Computed values

| compound | symmetry | theory | electronic contribution to the dielectric constant from r2SCAN |
|---|---|---|---|
| InS | Pnnm | DFT (r2SCAN) | 7.75 |
| ZrCa11C24 | C2/m | DFT (r2SCAN) | 5.94 |
| Al2BeSiO6 | Pnma | DFT (r2SCAN) | 3.09 |
| ordered NaIn0.4Ga0.6O2 | C2/m | DFT (r2SCAN) | 3.43 |
| ordered Mg0.5Cd0.5PS3 | C2 | DFT (r2SCAN) | 5.23 |
| Ca3Li4Ge2N6 | C2/m | DFT (r2SCAN) | 4.99 |
| SnCdAg2Se4 | I-4 | DFT (r2SCAN) | 9.04 |
| BiAgOTe | P4/nmm | DFT (r2SCAN) | 14.23 |
| ordered K0.5Na0.5C | Pnma | DFT (r2SCAN) | 2.68 |
| Cu3Cd2In3Si4S16 | P-4 | DFT (r2SCAN) | 5.85 |
| SrCa2B12O21 | Pm | DFT (r2SCAN) | 3.03 |
| PbCs2Se2 | P21/c | DFT (r2SCAN) | 4.61 |
| AlScGe3O9 | P-1 | DFT (r2SCAN) | 3.92 |
| Sb3AsI12Br8Cl24 | P-1 | DFT (r2SCAN) | 4.28 |
| Y2Pb2O7 | Fd-3m | DFT (r2SCAN) | 5.01 |
| ordered Hg0.25Zn0.75O | C2 | DFT (r2SCAN) | 5.08 |